First-principles data

With SOGGA, we obtain for Sn₃PbSeS₃ (Cm, No. 8) (remark: doubtful: it includes the strain energy of another functional's geometry) an energy of formation of -0.48 eV per atom.
Calculations on the (110) surface of Sc4Zr5 (I4/mmm) (13.5 Å film) with r2SCAN+D3(BJ)-ATM yield a density of states within about 0.2 eV of the Fermi level of 1.412 states/eV per atom.
Calculations on the point defect Ga(Hg) in HgIn₄SeTe₂ (P2/m, No. 10) (1 of 4 replaced) with N12 yield a substitution energy of 0.09 eV.
Calculations on a (100)-cut slab of gadolinium vanadate (GdVO₄) (≈7 Å thick, O → S substitution at the outermost O sites) with GGA-PBEsol yield a largest spin moment on one atom of 6.853 μB.
Calculations on the point defect Ga(Ge) in β-SrGeP₂O₈ (1 of 4 replaced) with SevenNet-0 (machine-learned potential) yield a substitution energy of 0.14 eV.
Calculations on Ta5CdSe12 (Cm) (middle pair) with rVV10 (remark: doubtful: the cells may differ in a second way, such as a distortion that only some of them made, so their differences needn't come from the stated change) yield an interaction energy of the pair (negative for attraction) of -0.359 eV.
Calculations on the (101̄0) surface of Sn₃Ni (P6₃/m, No. 176) (film thickness 12.2 Å) with HSE03 (remark: doubtful: it includes the strain energy of another functional's geometry) yield a surface energy of 0.40 J/m².
Calculations on the (010) surface of Te (P212121) (12.7 Å film) with WC yield an electron affinity of 4.31 eV. Measurements on Te (P3121) find an electron affinity of 4.6 eV.
Calculations on the point defect Sc(Rh)⁰ (site 2 of 2) in Rh₄Sc₅La (P4/mmm, No. 123) (40-site supercell, all Δμ = 0 relative to the elemental phases) with r2SCAN+SOC (remark: doubtful: it includes the strain energy of another functional's geometry) yield a defect formation energy of 3.16 eV.
With r²SCAN, we obtain for Cu3VS2Se2 (Cmm2) (remark: doubtful) a mean electron mass of 1.67 electron masses.
With MS1, we obtain for SnPd₅ (C2/m, No. 12) a density of states within about 0.2 eV of the Fermi level of 0.763 states/eV per atom.
Calculations on MgSrO₂ (P3₁21, No. 152) with GGA-PBEsol yield an energy of formation of -2.66 eV per atom.
With HSE06+D3, we obtain for a sheet of CaSn2O3 (Pnma) (2 layers) an electron affinity of 2.79 eV.
Calculations on AlZn15S10Te6 (P1) with optB86b-vdW+U (remark: doubtful) yield a largest spin moment on one atom of 0.008 μB.
With r2SCAN+rVV10, we obtain for the (100) surface of CoVO4 (C2/m) (11.0 Å film) a surface energy of 1.33 J/m².
Calculations on the (110) surface of lutetium pyrogermanate (Lu₂Ge₂O₇) (C2/m, No. 12) (film thickness 5.4 Å) with vdW-DF2 yield an electron affinity of 3.77 eV.
With r2SCAN+SOC, we obtain for the (11-20) surface of LaAg2Zn (R-3m) (11.4 Å film) a work function of 3.61 eV.
With GGA-PBEsol, we obtain for Ti substituting for Ta in TaNbMnB4 (Imm2) (1 in 5) a density of states within about 0.4 eV of the Fermi level of 0.345 states/eV per atom, a spin polarisation near the Fermi level of 8.94 %, a net spin moment of the cell of 10.54 μB and a largest spin moment on one atom of 2.014 μB.
With LAK, we obtain for BaSrZnSeO6 (F-43m) (remark: doubtful) a hole mass (harmonic mean over directions) of 1.255 m_e.
Calculations on the (112̄0) surface of CrInO₂ (R3̄m, No. 166) (film thickness 9.0 Å) with r²SCAN yield a net moment of 0.75 μB per atom.
With r2SCAN+rVV10, we obtain for the point defect V(Ni)⁰ in NiMo₂Ti₃ (P4/mmm, No. 123) (24-site supercell, all Δμ = 0 relative to the elemental phases) a defect formation energy of 2.36 eV.
With PET-OMat-S (machine-learned potential), we obtain for the point defect Ge(N) in cubic antiperovskite Sr₃NBi (1 of 7 replaced) a substitution energy of 2.49 eV.
Calculations on the (001) surface of Rh₃Sr₂Sb₄ (Fmmm, No. 69) (film thickness 6.6 Å) with HSEsol (remark: doubtful: it includes the strain energy of another functional's geometry) yield a surface energy of 0.38 J/m².
Calculations on Y₈NSe₃S₃ (R3̄m, No. 166) with LDA yield a density of states within about 0.4 eV of the Fermi level of 0.409 states/eV per atom.